{"compound": "non-crystalline Al₂O₃ with 7.2 surface OH groups per square nanometer", "system": "reaction [C6H6N]* + Ru(tmm)(CO)3 → [C6H6N]Ru(tmm)(CO)2* + CO (Ru(tmm)(CO)3 = tricarbonyl(trimethylenemethane)ruthenium) at a full inhibitor layer of aniline (bound by aniline + OH* → C6H6N* + H2O; 4.5 per nm²), supercell area of 1.11 nm²", "method": "rev-vdW-DF2//r2SCAN+rVV10", "remark": "not checked against measurements; from a constrained structure, not a true saddle; one patch of a glass that a learned potential made; the slab has a lower form", "transition-state energy (relative to the separated reactants) [eV]": 6.84, "activation barrier (from the adsorbed state) [eV]": 7.25}